DFT results

LAK on r²SCAN geometries predicts that a Ga atom (bonded to 4 O; to 5 O without the defect; 2.44 Å from the defect) at an O vacancy holding one H (charge -1; as H on metal; the missing O was bonded to 1 In and 2 Ga; nearest metals Ga at 1.8 Å, In at 2.1 Å, Ga at 2.4 Å, In at 3.0 Å and Ga at 3.6 Å) in amorphous ternary oxide containing indium and gallium in a mole ratio of 1 to 2 (remark: such values missed their lab check; a learned potential made the glass; it may ionize in a larger cell; metals trap two of the electrons, and in HSE06 such forms are almost never as stable as charge +1) has a C_Q(⁷¹Ga) of 21.1 MHz.